formula & symmetry & system & functional & remark & result \\
\hline
orthorhombic Cu2CdSnS2Se2 & #42 & - & AK13 & - & calculated widest band gap in the vicinity of the Fermi level 0.961 eV; calculated energy gap between occupied and unoccupied states 0.571 eV \\
cubic rubidium hydride & #221 & Cs substitutional on Rb, 1 in 16 & r²SCAN & - & unit-cell parameter a 3.589 Å; mean distance between the dopant and its 8 nearest neighbours 3.168 Å; relative change in mean atomic volume 1.517 % \\
orthorhombic PtSnS(100) slab & #29 & 12.2 Å film & MS0 & doubtful: it includes the strain energy of another functional's geometry & γ_surf 1.14 J m-2 \\
trigonal ZrTi3V8 & #156 & Hf substitutional on Ti (next to 1 Ti, 12 V and 3 Zr), 1 in 9 & r²SCAN & - & substitution energy -0.29 eV \\
cubic Ba4FeBi3O12 & #229 & neutral O-site vacancy (next to 2 Bi), 40-atom cell & HSE12 & doubtful & net spin magnetic moment per cell 8.992 μ_B \\
tetragonal Cs2PbCl2Br2(100) slab & #139 & 5.6 Å film & HISS & - & calculated smallest valence-to-conduction band gap at the same k-point 4.733 eV \\
rhombohedral AgSnBi & #166 & - & HSE & - & density of electronic states g(E) within roughly 0.2 eV on either side of the Fermi level 0.228 states/eV per atom \\
rhombohedral CuGeAsS(11-20) slab & #160 & 9.6 Å film & HSE12s & doubtful: it includes the strain energy of another functional's geometry & γ_surf 0.62 J m-2 \\